Calculated properties

HISS run on monoclinic HfO2 in P21/c, Al on Hf's site next to Al on Hf's site, net spin 1 μB at charge +1 and 0 μB at charge 0 (remark: the same atoms are lower as another defect; such values missed their lab check) finished: vertical optical emission energy, conduction band to defect, charge +1 before capture = 3.55 eV
r2SCAN with semicore states run on amorphous In-Zn mixed oxide with a molar In-to-Zn ratio of 5:1, Zn atom (bonded to 5 O at 1.99 to 2.15 Å), pristine structure from quench run 3 (remark: such values missed their lab check; a learned potential made the glass) finished: ⁶⁷Zn NQCC (C_Q) = -11.1 MHz
DFT-HSE06 run on SiO2/strained-Si0.75Ge0.25(001) (in-plane lattice constant of Si), O atom (bonded to 2 Si at 1.62 to 1.68 Å with an angle of 124°; 2.6 Å from the defect's centre; 1.5 Å into the amorphous SiO2 from the interface) at an O vacancy (charge 0; 1.8 Å into the amorphous SiO2 from the interface) in a stack (remark: one small model of the interface; the alloy is an ordered stand-in) finished: ground-state intrinsic atomic orbital charge q_IAO of O = -0.92 e
DFT-r2SCAN run on single N atom inserted into amorphous Ta4N, in a single cell, highest saddle point of the easiest unbounded migration path, Ta neighbours at 1.98, 1.99, 2.04, 2.08 Å, ZPE-uncorrected (remark: not checked against measurements; exchange with the host's own atoms wasn't searched, and may be easier; for H in metallic glasses such barriers are mostly above the measured ones; a learned potential made the glass) finished: activation energy for permeation per atom relative to N2 gas = -0.33 eV, E_a for diffusion = 2.44 eV
r2SCAN+rVV10 run on pristine Mo(110), C atom (bonded to 2 H, N and C; one of 6 alike) of intact adsorbed Ta(NtBu)(NEt2)3, adsorbed at an areal density of 0.65/nm² finished: carbon–hydrogen bond length = 1.09 Å, carbon–nitrogen bond length = 1.48 Å, r(C-C) = 1.52 Å, height along the surface normal, measured from the adsorbate-free slab's topmost heavy atom = 3.0 Å
r2SCAN+rVV10 run on H-passivated Si(100)-2×1 surface made up of H–Si–Si–H dimers, band of the C-C stretch of CH3 bonded to C (mixed with the rock of CH3 bonded to C; the highest in wavenumber of 3 such; one mode per cell) at the reacting site after the step Si-H* + Hf(NEtMe)4 → Si-Hf(NEtMe)3* + HNEtMe, 1.2 nm² supercell (remark: the product may have lower forms) finished: mean length of the bonds involved in the stretch = 1.526 Å, Cartesian spring constant between the bonded atoms along the internuclear axis = 17.5 eV/Å², participation of the named motion in the band = 33 %
DFT-r2SCAN run on amorphous mixed oxide of indium, gallium and zinc in the atomic proportions 10:1:1, O atom (bonded to 3 In and 1 Ga; 2.80 Å from the defect) at an O vacancy (charge 0; the missing O was bonded to 3 In and 1 Ga; nearest metals Ga at 1.5 Å, In at 2.2 Å, In at 2.2 Å, In at 2.8 Å and In at 3.6 Å) (remark: such values missed their lab check; a learned potential made the glass; the structure isn't a minimum in HSE06; includes a lasting rearrangement of the glass) finished: nuclear quadrupole coupling constant C_Q of ¹⁷O = 2.31 MHz, asymmetry parameter of the nuclear quadrupole interaction = 0.68
optB88-vdW//rev-vdW-DF2 run on reaction Ti(N(CH3)2)2Cl2(g) + 2 Si3H8(g) → TiSi2(s) + 2 CH3NCH2(g) + 2 SiH3Cl(g) + 2 H2(g) + 2 SiH4(g) (remark: this method missed its lab check, putting depositions too far uphill) finished: ΔE_el for the reaction = 2.70 eV, thermodynamic driving force as ΔG of reaction at 200 °C, each gas at 1 bar = -0.43 eV, thermodynamic driving force as ΔG of reaction at 300 °C, each gas at 1 bar = -0.98 eV, thermodynamic driving force as ΔG of reaction at 400 °C, each gas at 1 bar = -1.53 eV
DFT-r2SCAN run on interstitial hydrogen in amorphous tin zinc oxide (Sn:Zn = 1:2), 154-atom cell, configuration 1, Fermi energy at the conduction band edge, ½H2 reference (remark: a learned potential made the glass; not checked against measurements) finished: minimum formation energy among the sites for charge +1 = -1.32 eV, formation energy at the most stable site in charge state -1 (hydride only at charge -1) = 0.42 eV
PBEsol on r2SCAN geometries run on NbN in P-6m2, no. 187, cadmium replacing niobium (Cd_{Nb}) (remark: not checked against measurements; a structure wasn't relaxed in its final electronic state) finished: dissolution energy of Cd with elemental bulk Cd and Nb as reference states = 5.17 eV
DD-RSH-CAM run on B-Nb2O5, aluminum replacing niobium (Al_{Nb}) finished: distance of the Al atom from the lattice site, charge 0 = 0.33 Å
ωB97X-D3(BJ) run on Ti(CH3)Cl3 + SiH2Cl2 → TiHCl3 + SiHCl2CH3 ligand-exchange transition state in the gas phase, singlet-state reaction finished: modulus of the imaginary frequency ω‡ = 133 1/cm, Ti–Si distance for the extra bond between the two reactants = 2.62 Å, Mayer bond order (MBO) of the additional Ti–Si bond linking the reactants = 0.42, Ti–Cl distance for the extra bond between the two reactants = 2.68 Å, Mayer bond order (MBO) of the additional Ti–Cl bond linking the reactants = 0.34, sum of Hirshfeld atomic charges Σq over the fragment from reactant 1 = -0.07 e
DFT-r2SCAN run on 4H-SiC in P63mc, Si on C's site next to a vacancy of C, 4H polytype, charge +1, C1 symmetry, atom: the defect's Si, with 4 Si as neighbours finished: highest single-atom vibrational wavenumber with all other atoms frozen = 516 1/cm, ν̃_E (intermediate-stiffness axis, all other atoms fixed) = 500 1/cm, Einstein wavenumber along the softest principal axis (all other atoms fixed) = 458 1/cm
DFT-r2SCAN run on W substituting for Ru at the Σ7 (321)[-111] symmetric tilt grain boundary in CsCl-type RuAl, substituting on the most open Ru site, one solute atom per 1.00 nm² (remark: not checked against measurements) finished: solute binding energy relative to a substitutional site in bulk RuAl, negative if bound = 0.00 eV
PBEsol ΔSCF on r2SCAN geometries run on antiferrodistortive SrTiO3, scandium–scandium defect pair (Sc_{Ti}–Sc_{Ti}), charge 0, atom: Sc with 6 O at 1.98 to 2.55 Å, part of the defect (remark: such values missed their lab check, which had only other elements) finished: Sc 2p core-level binding energy shift relative to substitutional Sc on the Ti site in charge state -1 = 0.08 eV
B3LYP-D4/C-PCM run on TS4 for the aqueous cleavage of the Si-O bond in the SiF3-OSiH3 cluster model of SiO2 by H3PO4, 6 further explicit waters, etchant at 1 mol/L, associative path; at this point: Si-O breaks finished: length of the Si–O bond to the leaving group = 2.824 Å, modulus of the imaginary frequency ω_i = 38 1/cm